DFT results

Calculations on the reaction O-H* + MoCp2H2 → O-MoH(C5H5)2* + H2 (MoCp2H2 = bis(cyclopentadienyl)dihydridomolybdenum) at a full inhibitor layer of (dimethylamino)trimethylsilane (bound by SiMe3(NMe2) + H* → SiC3H9* + C2H7N; 2.8 per nm²) on a-SiO2 with an OH site density of 4.1 sites/nm² (A = 1.45 nm², P = 10 Pa) with transition-state theory on optB88-vdW//r2SCAN+rVV10 (remark: not checked against measurements; from a constrained structure, not a true saddle; one patch of a glass that a learned potential made; the slab has a lower form; with estimated vibrations) yield a log10 of the net rate per site in s⁻¹, ignoring competing reactions (150 °C) of -33.8, a log10 of the net rate per site in s⁻¹, ignoring competing reactions (250 °C) of -27.4 and a log10 of the net rate per site in s⁻¹, ignoring competing reactions (350 °C) of -23.1.